{"formula": "ordered LiIn0.5Al0.5Se2", "sg": "I-4", "xc": "DFT-r2SCAN", "magnetic moment [μB per atom]": 0.00}
{"formula": "rhombohedral Ca3SiO5", "sg": "R3m", "xc": "DFT-r2SCAN", "magnetic moment [μB per atom]": 0.00}
{"formula": "barium ferrite", "sg": "P63/mmc", "xc": "r²SCAN+U", "magnetic moment [μB per atom]": 0.62, "measured": "saturation moment per atom = 0.616 μB (M-type magnetoplumbite)"}
{"formula": "CuAsTe", "sg": "Pbcn", "xc": "DFT-r2SCAN", "magnetic moment [μB per atom]": 0.00}
{"formula": "BaAg2O2", "sg": "I41/amd", "xc": "DFT-r2SCAN", "magnetic moment [μB per atom]": 0.00}
{"formula": "Mn2PdB", "sg": "Cmcm", "xc": "DFT-r2SCAN", "magnetic moment [μB per atom]": 0.00}
{"formula": "spinel magnesium chromite", "xc": "DFT-PBEsol", "magnetic moment [μB per atom]": 0.00}
{"formula": "wurtzite indium(III) phosphide", "sg": "P63mc", "xc": "DFT-r2SCAN", "magnetic moment [μB per atom]": 0.00}
{"formula": "Tm3Lu", "sg": "P63/mmc", "xc": "DFT-r2SCAN", "remark": "4f moments left out", "magnetic moment [μB per atom]": 0.59}
{"formula": "LiCuTe", "sg": "P4/nmm", "xc": "DFT-r2SCAN", "magnetic moment [μB per atom]": 0.00}
{"formula": "K3AlSb2", "sg": "Ibam", "xc": "DFT-r2SCAN", "magnetic moment [μB per atom]": 0.00}
{"formula": "Cu3VO6", "sg": "Cmc21", "xc": "r²SCAN+U", "magnetic moment [μB per atom]": 0.00}
{"formula": "BaNiO2", "sg": "Cmcm", "xc": "r²SCAN+U", "magnetic moment [μB per atom]": 0.00}
{"formula": "Ti2VC3", "sg": "Immm", "xc": "DFT-r2SCAN", "magnetic moment [μB per atom]": 0.00}
{"formula": "Cu2NiSiO5", "sg": "C2/m", "xc": "r²SCANh", "magnetic moment [μB per atom]": 0.00}
{"formula": "potassium manganese phosphate", "sg": "P-1", "xc": "r²SCAN+U", "magnetic moment [μB per atom]": 0.00}